Calculated properties

Hg<sub>2</sub>SiO<sub>4</sub> [Fddd, No. 70] by HSE → calculated smallest direct gap 2.99 eV, calculated E<sub>gap</sub> with SO coupling 3.00 eV
MgSi<sub>16</sub>O<sub>32</sub> [P2/m, No. 10] by HSE → calculated smallest direct gap 3.30 eV
Na<sub>3</sub>SiTe<sub>3</sub> [P2<sub>1</sub>/c, No. 14] by r2SCAN+rVV10 → calculated smallest direct gap 2.34 eV
LiAl<sub>5</sub>Sb<sub>4</sub>Te<sub>2</sub> [C2, No. 5] by HSE → calculated smallest direct gap 1.92 eV, calculated E<sub>gap</sub> with SO coupling 1.69 eV
orthorhombic calcium hafnate by HSE → calculated smallest direct gap 6.15 eV
beta-gallium nitride by HSE → calculated smallest direct gap 3.00 eV, calculated E<sub>gap</sub> with SO coupling 3.00 eV, ρ 6.11 g/cm³, formation energy ΔE<sub>cp</sub> relative to the most competing phases 10 meV atom⁻¹ [experimental value: band gap 3.3 eV (zincblende, 0 K, direct), band gap 3.3 eV (zincblende, direct), density 6.095 g/cm³ (zincblende)]
Zn3Al2S6 [C2] by HSE → calculated smallest direct gap 3.95 eV
CaPbN2 [R-3m] by HSE → calculated smallest direct gap 1.37 eV, calculated E<sub>gap</sub> with SO coupling 0.99 eV
Cs<sub>4</sub>MgCd<sub>5</sub>Te<sub>8</sub> [I222, No. 23] by HSE → calculated smallest direct gap 2.64 eV, calculated E<sub>gap</sub> with SO coupling 2.38 eV
chalcopyrite BeCN2 [I-42d] by HSE → calculated smallest direct gap 5.18 eV
CuGe2BP4 [I-4] by HSE → calculated smallest direct gap 0.89 eV, calculated E<sub>gap</sub> with SO coupling 0.74 eV
La<sub>2</sub>YMgO<sub>5</sub>Cl [P2<sub>1</sub>/c, No. 14] by HSE → calculated smallest direct gap 4.76 eV
NiMn<sub>4</sub>O<sub>5</sub> [I4/m, No. 87] by r2SCAN+U → calculated smallest direct gap 2.40 eV
Li<sub>5</sub>AlSiSe<sub>2</sub> [P-3m1, No. 164] by HSE → calculated smallest direct gap 0.83 eV, calculated E<sub>gap</sub> with SO coupling 0.43 eV
AgAl3V2O10 [R-3m] by HSE → calculated smallest direct gap 4.41 eV
Mn<sub>4</sub>(As<sub>3</sub>O<sub>6</sub>)(OH)<sub>5</sub> [P-1, No. 2] by r2SCAN+U+rVV10 → calculated smallest direct gap 2.42 eV